SnAg<sub>2</sub>MgSe<sub>4</sub> in I-42m, (110) biaxial strain, ε = -0.75% by r2SCAN -> volume 27.2 Å³/atom
HfSnPtS6 in P-31m by rev-vdW-DF2 -> hole mass (harmonic mean over directions) 1.041 m_e, energy relative to the P312 order -43.35 meV/atom